Calculated properties

[optB86b-vdW] InAsTe3 (R3m, No. 160): density = 6.48 g/cm³, energy above competing phases = 21 meV/atom
[r²SCAN+rVV10] strontium hafnium sulfide Sr2HfS4 (Pbca, No. 61): density = 4.46 g/cm³, energy above competing phases = 61 meV/atom, cohesive energy = 5.44 eV/atom
[DFT (r2SCAN)] gadolinium aluminum fluoride GdAlF6 (Fm-3m, No. 225): density = 3.81 g/cm³, energy above competing phases = 63 meV/atom, cohesive energy = 5.67 eV/atom
[r²SCAN+U] La2Ni2O5 (C2/c): density = 6.89 g/cm³, energy above competing phases = 92 meV/atom
[r²SCAN+rVV10] strontium gold selenide SrAu2Se2 (I4_1/amd, No. 141): density = 8.13 g/cm³, energy above competing phases = 64 meV/atom, cohesive energy = 3.92 eV/atom
[DFT (r2SCAN)] yttrium indium oxide Y3In5O12 (Ia-3d, No. 230): density = 6.24 g/cm³, energy above competing phases = 105 meV/atom, cohesive energy = 5.43 eV/atom
[DFT (r2SCAN)] lithium yttrium aluminum oxide LiY2AlO (P4/mmm, No. 123): density = 4.07 g/cm³, energy above competing phases = -8 meV/atom, cohesive energy = 4.75 eV/atom, states at Fermi level = 0.16 per eV per atom
[DFT (r2SCAN)] yttrium rhodium germanide Y2Rh12Ge7 (P-6, No. 174): density = 9.75 g/cm³, energy above competing phases = -8 meV/atom, cohesive energy = 5.55 eV/atom, states at Fermi level = 0.34 per eV per atom